Computed values

Within r²SCAN, Ti3ZnGa4Al2 (#65) is found to have a ΔE_f of -0.45 eV atom⁻¹.
NaCdIr2O6 (#12) was studied in r²SCAN, where its ΔE_f equals -0.97 eV atom⁻¹.
CsAlTiO4 (#216) was studied in GGA-PBEsol, where its ΔE_f equals -2.84 eV atom⁻¹.
Within r2SCAN+rVV10, Tl2CN2 (#12) is found to have a ΔE_f of 0.08 eV atom⁻¹.
Within r²SCAN, RhVO4 (#109) is found to have a ΔE_f of -1.83 eV atom⁻¹.
Na2Au3Sn (#194) (without spin polarization) was studied in r²SCAN, where its ΔE_f equals -0.34 eV atom⁻¹.
Within GGA-PBEsol, Ag3W3O10 (#10) is found to have a ΔE_f of -1.54 eV atom⁻¹.
Within GGA-PBE, TbPd2Zn (#225) is found to have a ΔE_f of -0.71 eV atom⁻¹.
Within r2SCAN+rVV10, RbAgPo (#62) is found to have a ΔE_f of -0.58 eV atom⁻¹.
Within r2SCAN+rVV10, Cs2AgBiI6 (#164) is found to have a ΔE_f of -1.00 eV atom⁻¹.
Within r²SCAN, Th2Be (#140) is found to have a ΔE_f of 0.09 eV atom⁻¹.
Within r²SCAN, K2NaAlH5 (Pmm2) is found to have a ΔE_f of -0.29 eV atom⁻¹.